formula	space group	case	method	bulk modulus B_0 [GPa]	measured
NiGeO3	R-3	-	rigid-ion Morse (force field)	200	-
ScRh2Ga4	R-3m	-	GGA-PBEsol	135	-
Mg4RhHg2Ag	R-3m	-	SevenNet-0 (machine-learned potential)	68	-
monoclinic Al₄NP₂As	Pm	-	GFN1-xTB (tight binding)	71	-
monoclinic Cs₂CaCu₂S₄ (cesium calcium copper sulfide)	C2/m	-	PET-OMAD-S (machine-learned potential)	33	-
tetragonal MnFeIr₂Co₂In₂	P-4m2	-	PET-OMat-S (machine-learned potential)	162	-
A15 W	-	-	r²SCAN	316	W (bcc, Im-3m): bulk modulus 314 GPa
tetragonal Pd₂Ge (palladium germanide)	P4/nmm	-	GGA-PBEsol	172	-
TaCu5	P4/mmm	-	MACE-MPA-0 (machine-learned potential)	128	-
orthorhombic intermetallic Ca₂Ir₂Pb	Immm	-	PET-OMAD-S (machine-learned potential)	81	-
hexagonal Mn₃PbGe₂ (manganese lead germanide)	P6/mmm	-	LDA	150	-
TaMoW2Co8	P3m1	-	GGA-PBEsol	302	-
tetragonal intermetallic Ti₄Mg₃	I4/mmm	-	EAM (force field)	78	-
rhombohedral CsTmO₂ (cesium thulium oxide)	R-3m	fixed RbTmO₂ cell	GGA-PBEsol	121	-
Mn4CoRh7Al4	P-43m	-	SevenNet-0 (machine-learned potential)	205	-
rhombohedral Be₃ZnSTe₃	R3m	-	GGA-PBEsol	64	-